{"compound": "Mg3Sn2ZnO6", "space_group": "Pm", "method": "rVV10", "polycrystalline shear wave velocity [km s⁻¹]": 2.981, "Debye temperature from elastic constants [K]": 418.7}
{"compound": "Ga3BP4", "space_group": "P-4m2", "method": "DFT (PBEsol)", "polycrystalline shear wave velocity [km s⁻¹]": 3.959, "Debye temperature from elastic constants [K]": 501.2}